First-principles data

| Formula | Space group | Theory | Remark | E_form [eV atom⁻¹] |
|---|---|---|---|---|
| trigonal Mg2Pd3Sn | P-3m1 | PBEsol | - | -0.71 |
| trigonal As2Cd2KRb | P-3m1 | r²SCAN+SOC | doubtful: it includes the strain energy of another functional's geometry | -0.53 |
| rhombohedral HfNi2Si2Ti | R3m | HSE06 | doubtful: it includes the strain energy of another functional's geometry | -0.84 |
| TiMnIrZn | F-43m | HSE06 | doubtful: it includes the strain energy of another functional's geometry | -0.54 |
| tetragonal Ba9Ga4 | I4/m | r²SCAN+SOC | doubtful: it includes the strain energy of another functional's geometry | -0.28 |
| orthorhombic CuGe2Mg2Ni | Ibam | OFR2 | doubtful: it includes the strain energy of another functional's geometry | -0.26 |
| orthorhombic Ag2Au | Immm | r²SCAN+SOC | doubtful: it includes the strain energy of another functional's geometry | -0.06 |
| Ni2Pd2Au3In2 | Cm | PBEsol | - | -0.20 |
| monoclinic GeHf2SiTi | Cm | LAK | doubtful: it includes the strain energy of another functional's geometry | -0.58 |
| monoclinic BaCaLaN2 | P2/m | vdW-DF2 | - | -1.04 |
| tetragonal ordered Hf0.5Zr1.5Au | P4mm | HSE06 | doubtful: it includes the strain energy of another functional's geometry | -0.45 |
| orthorhombic Cu4InNi2Sn | Imma | HSE06 | - | -0.09 |